| crystal | space group | method | result |
|---|---|---|---|
| MnNi5Al4 | P4/mmm | r2SCAN | elastic shear modulus 71.5 GPa; elastic modulus (E) 188 GPa; Poisson ratio 0.32; ρ 6.39 g cm⁻³; bulk modulus −V(∂P/∂V) 171 GPa; AU 3.6 |
| Sc4AuGa12 | Im-3m | r2SCAN | formation enthalpy -0.48 eV per atom |